cubic Si (space group Fd-3m, No. 227), (111) cleavage through a layer of substitutional As on Si sites, 7.8 As atoms/nm² (1 per primitive in-plane cell), charge-neutral supercell, cleaved between atomic layers 2.36 Å apart by PBEsol on rescaled r²SCAN geometries (remark: not checked against measurements; the guests' form in the crystal is probably only metastable) => change in unrelaxed cleavage energy per As atom with respect to the pristine crystal -1.82 eV, peak cohesive stress in unrelaxed cleavage, approximated by the stress at r2SCAN's peak-stress opening 8.60 GPa, relative change in peak traction compared with the pure crystal, estimated at the r2SCAN peak opening -59.8 %
Fe (space group Im-3m), cleavage through a sheet of As on Fe sites in the (100) plane, 3.22 As per nm² or 1 per 4 primitive cells of the plane, neutral cell, cut between atomic planes 1.39 Å apart by RPBE on rescaled PBEsol geometries (remark: not checked against measurements) => change in unrelaxed cleavage energy per As atom with respect to the pristine crystal -1.50 eV, rigid-block cohesive strength estimated at the separation of maximum traction in PBEsol 25.7 GPa, peak traction change Δσ_max/σ_max,0 relative to the pure crystal (estimated at the PBEsol peak opening) -14.8 %